When a (100)-oriented AgIBr<sub>2</sub> surface (C2/m) (14.7 Å slab) is calculated with r2SCAN+D4, the conduction band minimum below the vacuum level is 5.09 eV.
When a neutral Y vacancy in Mg3Y3Ir2Zn (P31m) (27-atom cell, from the pure elements) is calculated with r2SCAN+SOC (remark: doubtful: it includes the strain energy of another functional's geometry), the energy of formation is 1.87 eV.
We ran PET-OMat-S (machine-learned potential) on a neutral Ca vacancy (V<sub>Ca</sub>) (site 2 of 2) in Ca<sub>4</sub>LaSe<sub>5</sub> (I4/mmm) (30-atom supercell, referenced to the pure elements) and found that its energy of formation is 2.35 eV.
We ran PBEsol on Ir<sub>4</sub>P<sub>3</sub>N<sub>5</sub> (P1) (remark: doubtful) and found that its conduction-band effective mass is 1.62 m0.
When an Au substitutional on B (Au<sub>B</sub>) in hexagonal Mg<sub>3</sub>BN<sub>3</sub> (1 in every 6 substituted) is calculated with PBEsol, the total spin magnetic moment of the cell is 2 Bohr magnetons and the largest single-site spin moment (m<sub>max</sub>) is 0.403 Bohr magnetons.
We ran r2SCAN+rVV10 on a (010)-oriented AgCuNiSn surface (Ama2) (4.5 Å slab) and found that its computed band gap is 0.00 eV.
We ran PBEsol on a (001)-oriented CoNi surface (C2/m) (7.5 Å slab) and found that its magnetic moment is 1.18 μ_B/atom.
We ran HSE06 on TiTa<sub>4</sub>NbC<sub>6</sub> (P3m1) and found that its DOS within ~0.4 eV of E<sub>F</sub> is 0.273 states/eV per atom.
When Co<sub>4</sub>Cu<sub>3</sub>NiP<sub>4</sub> (I-42m) is calculated with vdW-DF2 (remark: doubtful: it includes the strain energy of another functional's geometry), the formation enthalpy is 0.07 eV per atom.
When eta-Mn<sub>3</sub>N<sub>2</sub> is calculated with SevenNet-0 (machine-learned potential) (remark: not the ground state), the formation enthalpy is -0.24 eV per atom. As measured, it has a formation enthalpy of -204.2 kJ/mol (tetragonal).
When La<sub>8</sub>Al<sub>2</sub>Sb<sub>2</sub>Se<sub>3</sub>S (C2/m) is calculated with HSE12s (remark: doubtful: it includes the strain energy of another functional's geometry), the mixing energy relative to La<sub>4</sub>AlSbSe<sub>2</sub> and La<sub>4</sub>AlSbS<sub>2</sub> in the P2/m structure is 1.178 meV per atom.
We ran HSE06 on CsYSnCl<sub>6</sub> (P312) and found that its computed largest E<sub>g</sub> near the Fermi energy is 4.809 eV and its computed energy gap between occupied and unoccupied states is 4.809 eV.
We ran PBEsol on a (11-20)-oriented ordered PbSe<sub>0.5</sub>Te<sub>0.5</sub> surface (R3m) (6.5 Å slab) and found that its conduction band minimum below the vacuum level is 3.69 eV.
We ran r2SCAN-L on Cd<sub>2</sub>Ta<sub>2</sub>O<sub>7</sub> (C2/m) and found that its strong optical absorption onset E<sub>onset</sub> at 10 μm⁻¹ is 4.240 eV, its reflectance R at λ = 589 nm is 12.02 %, its optical constant n at 589 nm is 2.061, its extinction coefficient k at 589 nm is 0.000, its optical constant n at 193 nm is 2.258 and its extinction coefficient k at 193 nm is 0.888.
When La6GeTe5 (C2/m) is calculated with MACE-MPA-0 (machine-learned potential), the bulk modulus K is 52 GPa.
When AgCo4MnSe8 (F-43m) is calculated with r2SCAN, the DOS within ~0.4 eV of E<sub>F</sub> is 0.313 states/eV per atom, the degree of spin polarisation around E<sub>F</sub> is 35.32 % and the largest single-site spin moment (m<sub>max</sub>) is 4.068 Bohr magnetons.
We ran MACE-MPA-0 (machine-learned potential) on a neutral Cu interstitial (Cu<sub>i</sub>) in Sc<sub>5</sub>SbBi<sub>4</sub> (Immm) (30-atom supercell, referenced to the pure elements) and found that its energy of formation is 0.30 eV.
When a (010)-oriented Ge<sub>5</sub>S<sub>2</sub>Se<sub>2</sub>Te surface (Cm) (5.9 Å slab) is calculated with r2SCAN, the conduction band minimum below the vacuum level is 4.18 eV.
When InBi (P4/nmm) is calculated with HSE06, the DOS within ~0.4 eV of E<sub>F</sub> is 0.252 states/eV per atom.
When a (001)-oriented Au<sub>5</sub>Ag<sub>6</sub>Ga surface (Immm) (17.9 Å slab) is calculated with MACE-MPA-0 (machine-learned potential), the surface formation energy is 0.79 J m⁻².
When Ti<sub>2</sub>TaBi (P4/mmm) is calculated with PBEsol, the C<sub>13</sub> is 81.99 GPa, the C<sub>33</sub> is 229.2 GPa, the C<sub>44</sub> is 74.04 GPa, the ν (Hill average) is 0.279, the longitudinal acoustic velocity (polycrystalline average) is 4.517 km/s and the transverse wave speed c<sub>T</sub> in a polycrystalline solid is 2.500 km/s.
When the (10-10) surface of ReO3 (P6/mmm) (9.3 Å film) is calculated with LDA (remark: doubtful: it includes the strain energy of another functional's geometry), the surface formation energy is 1.41 J m⁻².
When a (11-20)-oriented Pb<sub>4</sub>SnSSe<sub>4</sub> surface (R3m) (4.3 Å slab) is calculated with TASK, the conduction band minimum below the vacuum level is 2.36 eV.
When a neutral Mg vacancy (V<sub>Mg</sub>) in Mg<sub>3</sub>Y<sub>3</sub>Rh<sub>2</sub>Zn (P31m) (27-atom supercell, referenced to the pure elements) is calculated with r2SCAN+rVV10, the energy of formation is 0.60 eV.